r²SCAN gives Nb<sub>2</sub>SSe<sub>2</sub> (space group P2<sub>1</sub>/m, #11) a V/N of 19.9 A^3/atom.

r²SCAN predicts that HfMn<sub>2</sub>W (space group Fm-3m, #225) has a V/N of 14.2 A^3/atom.

r2SCAN+U predicts that Fe<sub>2</sub>Mn<sub>3</sub>O<sub>24</sub>P<sub>6</sub>Sn (space group P1, #1) has a V/N of 12.2 A^3/atom.

r²SCAN predicts that Pt<sub>5</sub>Rh (space group P4/mmm, #123) has a V/N of 15.1 A^3/atom.